First-principles data

| Crystal | Space group | Theory | Principal component of the electric field gradient at the titanium site [×10²¹ V/m²] | Quadrupole asymmetry parameter for titanium | Magnitude of CQ(Ti) [MHz] | Highest NQR transition frequency for Ti [MHz] | Principal component of the electric field gradient at the chromium site [×10²¹ V/m²] | Quadrupole asymmetry parameter for chromium |
|---|---|---|---|---|---|---|---|---|
| Ti2Cr3Co | R-3m | r2SCAN meta-GGA | -1.17 | 0.72 | 6.97 | 1.41 | -2.04 | 0.39 |